First-principles data

| Crystal | System | Theory | Remark | Result |
|---|---|---|---|---|
| the reaction CH3CH2C(O)CHCCCH* → CH2CH2C(O)CHCCCH* + H* on Ir(100) | - | r2SCAN+rVV10//rev-vdW-DF2 | the same calculation in rev-vdW-DF2 missed its lab check | forward barrier E_a,fwd, referenced to the adsorbed reactant 0.33 eV |
| HCOOH* dissociating to CHOH* + O* on Rh(111) at 2.5 Me-amd/nm² | 1.57 nm² cell, Me-amd: N,N'-dimethylacetamidinate | rev-vdW-DF2 | this method missed its lab check on clean surfaces' barriers; the barrier may be too high, as the path starts above the reactants' lowest state | forward barrier E_a,fwd, referenced to the adsorbed reactant 1.06 eV; E_a,rev (from separately adsorbed products) 0.86 eV |
| reaction Ni(tmeda)* → Ni* + tmeda* on Al-terminated NiAl(100) | tmeda: tetramethylethylenediamine | rev-vdW-DF2 | this method missed its lab check | forward barrier E_a,fwd, referenced to the adsorbed reactant 0.81 eV |
| the reaction Al(C2H5)Br2* → Al(C2H5)Br* + Br* on Al-terminated D023-ZrAl3(110) | - | r2SCAN+rVV10//rev-vdW-DF2 | the same calculation in rev-vdW-DF2 missed its lab check | forward barrier E_a,fwd, referenced to the adsorbed reactant 0.05 eV; transition-state energy referenced to the vapor-phase reactant -2.14 eV |
| CHOH(ads) → COH(ads) + H(ads) on C54-TiSi2(131) (Si/Ti termination, a < b < c) | - | rev-vdW-DF2 | this method missed its lab check | forward barrier E_a,fwd, referenced to the adsorbed reactant 0.86 eV |
| surface reaction Al(CH3)3* → Al(CH3)2* + CH3* on the (10-15) facet of Ru precovered with 1.8 acac nm⁻² | 1.69 nm² cell, acac: acetylacetonate | r2SCAN+rVV10//rev-vdW-DF2 | the same calculation in rev-vdW-DF2 missed its lab check on clean surfaces' barriers | forward barrier E_a,fwd, referenced to the adsorbed reactant 0.06 eV; transition-state energy referenced to the vapor-phase reactant -3.03 eV |
| dissociation of adsorbed RuF2 into adsorbed RuF and F on the Al/Ru-terminated RuAl(110) surface | - | r2SCAN+rVV10//rev-vdW-DF2 | the same calculation in rev-vdW-DF2 missed its lab check; the slab's lower magnetic state isn't used | forward barrier E_a,fwd, referenced to the adsorbed reactant 0.67 eV |
| the reaction Ti(CH3)Cl2* → TiCl2* + CH3* on N/Ti-terminated TiN(100) | - | r2SCAN+rVV10//rev-vdW-DF2 | the same calculation in rev-vdW-DF2 missed its lab check | forward barrier E_a,fwd, referenced to the adsorbed reactant 1.20 eV |
| reaction Co(acac)2* → Co(acac)* + acac* on Si-terminated CoSi2(111) precovered with 2.7 N(CH3)2 per nm² | 1.49 nm² cell, acac: acetylacetonate | RPBE//rev-vdW-DF2 | the reactant is unbound in this method, so this means little; the top lies below the separated reactants or products | forward barrier E_a,fwd, referenced to the adsorbed reactant -0.24 eV |
| the reaction Ni(tmeda)Cl2* → NiCl2* + tmeda* on Ni/Si-terminated NiSi(111) precovered with 2.6 N(CH3)2 per nm² | 1.54 nm² cell, tmeda: tetramethylethylenediamine | RPBE//rev-vdW-DF2 | an adsorbed state may be short-lived; the path may rise further; only an estimate, as no saddle converged; may be bound too weakly, as this method favours another spin; the reactant is unbound in this method, so this means little | forward barrier E_a,fwd, referenced to the adsorbed reactant 0.87 eV |
| the reaction HCOOH* → HCOO* + H* on Mo(321) precovered with 7.2 Cl per nm² | 1.11 nm² cell | RPBE//rev-vdW-DF2 | the layer rearranges into a higher form than its reference, and a lower one may exist; the reactant is unbound in this method, so this means little; the top lies below the separated reactants or products | forward barrier E_a,fwd, referenced to the adsorbed reactant -0.02 eV |
| reaction RuCl2(CO)3* → RuCl2(CO)2* + CO* on Ru/Si-terminated CsCl-type RuSi(110) precovered with 16.5 Ru per nm² | periodic surface cell of 0.97 square nanometres | optB88-vdW//rev-vdW-DF2 | the same calculation in rev-vdW-DF2 missed its lab check on clean surfaces' barriers; the program warned about an electronic state; an adsorbed state may be short-lived; it may split as it lands; the surface itself rearranges | forward barrier E_a,fwd, referenced to the adsorbed reactant 0.36 eV |
| SiCl4* → SiCl3* + Cl* step on Si-terminated t-WSi2(112) at a CH3 precoverage of 4.8 nm⁻² | periodic surface cell of 1.24 square nanometres | optB88-vdW//rev-vdW-DF2 | the same calculation in rev-vdW-DF2 missed its lab check on clean surfaces' barriers; only an estimate, as no saddle converged | forward barrier E_a,fwd, referenced to the adsorbed reactant 1.56 eV; transition-state energy referenced to the vapor-phase reactant 1.20 eV |
| reaction HfCp2(NH)* → HfCp2* + NH* on Hf/N-terminated HfN(100) | - | optB88-vdW//rev-vdW-DF2 | the same calculation in rev-vdW-DF2 missed its lab check; an adsorbate's ring lies on the surface, and has nearly left its metal; the barrier may be far too high, as the path may not begin at the reactant's lowest pose | forward barrier E_a,fwd, referenced to the adsorbed reactant 2.10 eV |
| reaction AlI3* → AlI2* + I* on Al-terminated Al3Ti(110) precovered with 3.6 CH3CH(CH3)O per nm² | periodic surface cell of 1.4 square nanometres | r2SCAN+rVV10//rev-vdW-DF2 | the same calculation in rev-vdW-DF2 missed its lab check on clean surfaces' barriers; the layer rearranges into a higher form than its reference, and a lower one may exist; an adsorbed state may be short-lived; it may split as it lands; the saddle has no imaginary mode on a rigid slab; the top lies below the separated reactants or products | forward barrier E_a,fwd, referenced to the adsorbed reactant -0.03 eV |
| the reaction Si(CH3)2(N(CH3)2)* → Si(CH3)(N(CH3)2)* + CH3* on W(110) | - | optB88-vdW//rev-vdW-DF2 | the same calculation in rev-vdW-DF2 missed its lab check | forward barrier E_a,fwd, referenced to the adsorbed reactant 0.60 eV |
| decomposition of surface-bound CH3NC(CH3)NCH2 to surface-bound CH3CNCH3 and CH2N on aluminum-terminated Ni2Al3(10-11) | - | optB88-vdW//rev-vdW-DF2 | the same calculation in rev-vdW-DF2 missed its lab check; a much lower path may exist | forward barrier E_a,fwd, referenced to the adsorbed reactant 1.29 eV; transition-state energy referenced to the vapor-phase reactant -2.88 eV |
| reaction Ni(Me-amd)* → Ni* + Me-amd* on Si-terminated NiSi2(111) precovered with 15.6 Ni per nm² | 1.15 nm² cell, Me-amd: N,N'-dimethylacetamidinate | RPBE//rev-vdW-DF2 | the saddle has no imaginary mode on a rigid slab | forward barrier E_a,fwd, referenced to the adsorbed reactant 0.62 eV; E_a,rev (from separately adsorbed products) 0.41 eV |
| SiH3N(CH3)2* → SiH2N(CH3)2* + H* on Si-terminated IrSi(011) (b < a < c) with 19.1 Ir nm⁻² preadsorbed | periodic surface cell of 1.57 square nanometres | r2SCAN+rVV10//rev-vdW-DF2 | the same calculation in rev-vdW-DF2 missed its lab check on clean surfaces' barriers; it may split as it lands; the saddle is mainly another motion than the bond's breaking | forward barrier E_a,fwd, referenced to the adsorbed reactant 0.06 eV |
| bond scission in SiH3SiH* to give SiH3* and SiH* on ZrSi2(021) with Si termination (axis convention c < a < b) | - | r2SCAN+rVV10//rev-vdW-DF2 | the same calculation in rev-vdW-DF2 missed its lab check; a bond is so stretched that an adsorbate may be little more than its pieces; the barrier may be far too high, as the path may not begin at the reactant's lowest pose; the path may not begin at the reactant's pose | forward barrier E_a,fwd, referenced to the adsorbed reactant 0.53 eV |
| Al(CH3)Cl2* → Al(CH3)Cl* + Cl* on Al/Cu-terminated θ-CuAl2(101) | - | RPBE//rev-vdW-DF2 | - | forward barrier E_a,fwd, referenced to the adsorbed reactant 0.01 eV; transition-state energy referenced to the vapor-phase reactant -0.55 eV |
| splitting of surface-bound Si2Cl6 into adsorbed SiCl2SiCl3 and one chlorine adatom on the silicon-terminated (112) face of tetragonal MoSi2 precovered with 4.8 iodine atoms per square nanometer | periodic surface cell of 1.24 square nanometres | r2SCAN+rVV10//rev-vdW-DF2 | the same calculation in rev-vdW-DF2 missed its lab check on clean surfaces' barriers; the barrier may be too high, as the path starts above the reactants' lowest state; the surface itself rearranges; the layer rearranges into a higher form than its reference, and a lower one may exist | forward barrier E_a,fwd, referenced to the adsorbed reactant 1.94 eV; transition-state energy referenced to the vapor-phase reactant 1.50 eV |
| dissociation step *CHCCHCHC → *CCHCHC + *CH on the (111) facet of Pt | - | optB88-vdW//rev-vdW-DF2 | the same calculation in rev-vdW-DF2 missed its lab check; the saddle has no imaginary mode on a rigid slab | forward barrier E_a,fwd, referenced to the adsorbed reactant 1.39 eV |
| dissociation of adsorbed CH3OH into adsorbed CH3O and H on the Si/Ti-terminated Ti5Si3(0001) surface | - | rev-vdW-DF2 | this method missed its lab check; the program warned about an electronic state; the saddle is mainly another motion than the bond's breaking | forward barrier E_a,fwd, referenced to the adsorbed reactant 0.17 eV; transition-state energy referenced to the vapor-phase reactant -0.91 eV |